Simulation summary

WMoS2Se2 (P3m1, no. 156), neutral point defect V_Mo, 24-atom supercell by PBE+D3(BJ) -> mean radial shift ⟨Δr⟩ of the defect's first neighbours (negative if inward) -0.042 Å, maximum host-atom displacement 0.098 Å
Si3GeSn2 (P3m1), neutral Si vacancy (next to 3 Ge and 1 Si), 24-atom cell by PBEsol -> mean radial shift ⟨Δr⟩ of the defect's first neighbours (negative if inward) -0.546 Å, maximum host-atom displacement 1.916 Å
NaCl-type gadolinium antimonide, neutral point defect V_Sb, 32-atom supercell by PBEsol -> mean radial shift ⟨Δr⟩ of the defect's first neighbours (negative if inward) 0.076 Å, maximum host-atom displacement 0.076 Å
lutetium tantalum niobium oxide Lu2TaNbO8 (P2, no. 3), neutral point defect Nb_Lu (site 2 of 2), 24-atom supercell by PBEsol -> mean radial shift ⟨Δr⟩ of the defect's first neighbours (negative if inward) -0.066 Å, maximum host-atom displacement 0.118 Å
Ge4Si (C2/m, no. 12), neutral point defect V_Si, 30-atom supercell by PBE -> mean radial shift ⟨Δr⟩ of the defect's first neighbours (negative if inward) -0.279 Å, maximum host-atom displacement 0.359 Å
LiH2N (C2, no. 5), neutral point defect V_H (site 2 of 2), 32-atom supercell by r²SCAN -> mean radial shift ⟨Δr⟩ of the defect's first neighbours (negative if inward) 0.037 Å, maximum host-atom displacement 1.126 Å
Mg3H4O5 (P-3m1, no. 164), neutral point defect V_Mg (site 2 of 2), 48-atom supercell by rev-vdW-DF2 -> mean radial shift ⟨Δr⟩ of the defect's first neighbours (negative if inward) 0.168 Å, maximum host-atom displacement 0.279 Å
Hf2TiCN2 (P-3m1, no. 164), neutral point defect V_C, 24-atom supercell by PBE -> mean radial shift ⟨Δr⟩ of the defect's first neighbours (negative if inward) 0.050 Å, maximum host-atom displacement 0.051 Å
strontium selenide (SrSe) (Fm-3m, no. 225), neutral point defect V_Se, 32-atom supercell by LDA -> mean radial shift ⟨Δr⟩ of the defect's first neighbours (negative if inward) 0.006 Å, maximum host-atom displacement 0.008 Å
In2Ga2As3Sb (P1, no. 1), neutral point defect V_As (site 3 of 3), 32-atom supercell by PBE -> mean radial shift ⟨Δr⟩ of the defect's first neighbours (negative if inward) -0.186 Å, maximum host-atom displacement 1.138 Å
Si3C (R-3m, no. 166), neutral point defect V_Si (next to 1 C), 32-atom supercell by r²SCAN (remark: doubtful: a label or description may not fit the structure that was computed) -> mean radial shift ⟨Δr⟩ of the defect's first neighbours (negative if inward) 0.180 Å
magnesium zinc oxide MgZn3O4 (Pmm2, no. 25), neutral point defect Zn_Mg, 32-atom supercell by r²SCAN -> mean radial shift ⟨Δr⟩ of the defect's first neighbours (negative if inward) 0.016 Å, maximum host-atom displacement 0.018 Å
indium monosulfide (InS) (P-6m2, no. 187), neutral point defect V_In (site 1 of 2), biaxial ε∥ = +3% on (0001), 32 atoms/cell by PBE+D3(BJ) -> mean radial shift ⟨Δr⟩ of the defect's first neighbours (negative if inward) 0.030 Å, maximum host-atom displacement 0.829 Å
magnesium tin arsenide Mg6SnAs (Amm2, no. 38), neutral point defect V_Mg (next to 10 Mg and 2 Sn), 32-atom supercell by PBEsol -> mean radial shift ⟨Δr⟩ of the defect's first neighbours (negative if inward) -0.144 Å, maximum host-atom displacement 0.942 Å
sodium tin phosphide NaSnP (P6_3mc, no. 186), neutral point defect P_Sn, 24-atom supercell by LDA -> mean radial shift ⟨Δr⟩ of the defect's first neighbours (negative if inward) -0.200 Å, maximum host-atom displacement 0.201 Å
TiP-type zirconium monoarsenide, neutral point defect V_Zr, 32-atom supercell by PBE -> mean radial shift ⟨Δr⟩ of the defect's first neighbours (negative if inward) -0.082 Å, maximum host-atom displacement 0.138 Å
silver pertechnetate (AgTcO4) (I4_1/a, no. 88), neutral point defect Ag_Tc, 24-atom supercell by LDA -> mean radial shift ⟨Δr⟩ of the defect's first neighbours (negative if inward) 0.252 Å, maximum host-atom displacement 0.591 Å
Ti5C2N3 (R-3m, no. 166), neutral point defect V_Ti (site 2 of 3), 40-atom supercell by PBEsol -> mean radial shift ⟨Δr⟩ of the defect's first neighbours (negative if inward) 0.072 Å, maximum host-atom displacement 0.072 Å
Hg3STe2 (P3m1, no. 156), neutral point defect V_Hg (next to 4 Te), 24-atom supercell by r²SCAN -> mean radial shift ⟨Δr⟩ of the defect's first neighbours (negative if inward) -0.289 Å, maximum host-atom displacement 0.327 Å
Ga3AlN4 (Pm), neutral N vacancy (site 1 of 4), 32-atom cell by PBEsol -> mean radial shift ⟨Δr⟩ of the defect's first neighbours (negative if inward) -0.035 Å, maximum host-atom displacement 0.115 Å
SnGeO4 (Pmn21), neutral Sn vacancy, 24-atom cell by PBE -> mean radial shift ⟨Δr⟩ of the defect's first neighbours (negative if inward) 0.080 Å, maximum host-atom displacement 0.297 Å
GeSi2N4 (I-42d, no. 122), neutral point defect Ge_Si, 28-atom supercell by PBE -> mean radial shift ⟨Δr⟩ of the defect's first neighbours (negative if inward) 0.096 Å, maximum host-atom displacement 0.098 Å
B20 nickel monosilicide (P2_13, no. 198), neutral point defect Ni_Si, 32-atom supercell by PBEsol -> mean radial shift ⟨Δr⟩ of the defect's first neighbours (negative if inward) 0.141 Å, maximum host-atom displacement 0.173 Å
magnesium cadmium zinc oxide MgCd2Zn3O6 (P3m1, no. 156), neutral point defect V_Zn (site 1 of 3), 36-atom supercell by LDA -> mean radial shift ⟨Δr⟩ of the defect's first neighbours (negative if inward) 0.303 Å, maximum host-atom displacement 0.365 Å